Calculated properties

| Formula | Space group | Case | Functional | Remark | log₁₀ cv for 50% P trapping at 100 °C (cv in vacancies per host atom) | log₁₀ cv for 50% P trapping at 400 °C (cv in vacancies per host atom) | log₁₀ cv for 50% P trapping at 800 °C (cv in vacancies per host atom) |
|---|---|---|---|---|---|---|---|
| tantalum nitride | P-6m2, no. 187 | P trapped at a vacancy of Ta | r2SCAN+rVV10 on rescaled r2SCAN geometries | not checked against measurements; the small cell strains the interstitial, raising its energy | -80.1 | -44.8 | -28.4 |